DFT results

At the DFT-r2SCAN level, the (103) surface of LuY9Co8Al6 (Pm) shows a surface energy σ of 1.24 J m⁻².
At the DFT-r2SCAN level, the (331) surface of PtRuSc2 (Fm-3m) shows a surface energy σ of 2.04 J m⁻².
According to DFT-r2SCAN, the (11-2) surface of MoScSrNaO6 (Pc) has a surface energy σ of 1.23 J m⁻².
At the DFT-r2SCAN level, the (110) surface of V3InHg2Ag2O12 (Cc) (remark: may be polar) shows a surface energy σ of 0.59 J m⁻².